Computed values

At the HSE06 level, In12C2P3N in P1 (remark: doubtful: it includes the strain energy of another functional's geometry) shows an enthalpy of mixing ΔH_mix from the C2/m end members In6CN2 and In6CP2 of 16.41 meV atom⁻¹.